DFT results

With HSE, we obtain for CsPSSe2 (space group Immm) (remark: without LO-TO splitting) a top zone-centre optical mode of 529 1/cm.